First-principles data

- rhombohedral PbBi₂Se₂S₂ in R3̄m, #166: r²SCAN+rVV10 shifted to the HSE06 gap long-wavelength refractive index 3.79, high-frequency dielectric constant 14.4, 589 nm refractive index 4.85, birefringence Δn at long wavelengths 0.145, double refraction for 589 nm light 0.807, direct absorption onset at α = 1 μm⁻¹ 1.40 eV
- orthorhombic AgPdCrO₄ in Imma, #74: r²SCAN+U shifted to the HSE06 gap long-wavelength refractive index 3.01, high-frequency dielectric constant 9.06, 589 nm refractive index 3.91, birefringence Δn at long wavelengths 0.104, double refraction for 589 nm light 0.454, direct absorption onset at α = 1 μm⁻¹ 1.60 eV
- monoclinic Tl₂Co₃F₈ in C2/m, #12: r²SCAN+U+rVV10 shifted to the HSE06 gap long-wavelength refractive index 1.68, high-frequency dielectric constant 2.82, 589 nm refractive index 1.71, birefringence Δn at long wavelengths 0.036, double refraction for 589 nm light 0.045, Abbe number Vd 32
- titanite-type CaAlTaO₅: r²SCAN shifted to the HSE06 gap long-wavelength refractive index 1.87, high-frequency dielectric constant 3.51, 589 nm refractive index 1.91, birefringence Δn at long wavelengths 0.013, double refraction for 589 nm light 0.019, Abbe number Vd 39
- trigonal Cs₃LiMg₂Br₈ in P3̄m1, #164: r²SCAN+rVV10 shifted to the HSE06 gap long-wavelength refractive index 1.70, high-frequency dielectric constant 2.88, 589 nm refractive index 1.72, birefringence Δn at long wavelengths 0.018, double refraction for 589 nm light 0.019, Abbe number Vd 38
- monoclinic C₉H₁₁Cl₃N₆Pt in P2₁/m, #11: r²SCAN+rVV10 shifted to the HSE06 gap long-wavelength refractive index 1.83, high-frequency dielectric constant 3.35, 589 nm refractive index 1.87, birefringence Δn at long wavelengths 0.121, double refraction for 589 nm light 0.131, Abbe number Vd 25
- CoV2O6 in P21/c: r²SCAN+U shifted to the HSE06 gap long-wavelength refractive index 2.63, high-frequency dielectric constant 6.93, 589 nm refractive index 2.92, birefringence Δn at long wavelengths 0.405, double refraction for 589 nm light 0.494, direct absorption onset at α = 1 μm⁻¹ 2.63 eV
- rhombohedral HfP₂Se₆ in R3, #146: r²SCAN+rVV10 shifted to the HSE06 gap long-wavelength refractive index 2.75, high-frequency dielectric constant 7.57, 589 nm refractive index 3.11, birefringence Δn at long wavelengths 0.352, double refraction for 589 nm light 0.473, direct absorption onset at α = 1 μm⁻¹ 2.45 eV
- cubic double perovskite lead scandium tantalate: r²SCAN shifted to the HSE06 gap long-wavelength refractive index 2.42, high-frequency dielectric constant 5.87, 589 nm refractive index 2.52, Abbe number Vd 19, direct absorption onset at α = 1 μm⁻¹ 3.67 eV, calculated absorption edge offset above Eg 0.02 eV; vs experimental value: Pb2ScTaO6 (perovskite): refractive index 2.589 (single crystal, at 457 nm, prism critical angle)
- monoclinic EuHfF₇ in P2₁, #4: r²SCAN shifted to the HSE06 gap long-wavelength refractive index 1.43, high-frequency dielectric constant 2.06, 589 nm refractive index 1.44, birefringence Δn at long wavelengths 0.016, double refraction for 589 nm light 0.017, Abbe number Vd 100
- monoclinic C₇H₆ClNO in P2₁/c, #14: r²SCAN+rVV10 shifted to the HSE06 gap long-wavelength refractive index 1.86, high-frequency dielectric constant 3.44, 589 nm refractive index 1.93, birefringence Δn at long wavelengths 0.487, double refraction for 589 nm light 0.590, Abbe number Vd 14
- orthorhombic SnOF₂ in Pca2₁, #29: r²SCAN+rVV10 shifted to the HSE06 gap long-wavelength refractive index 1.70, high-frequency dielectric constant 2.90, 589 nm refractive index 1.73, birefringence Δn at long wavelengths 0.009, double refraction for 589 nm light 0.009, Abbe number Vd 38